Na6(XeO6)(O2) (R-3); DFT (r2SCAN); total magnetic moment per atom 0.00 μB per atom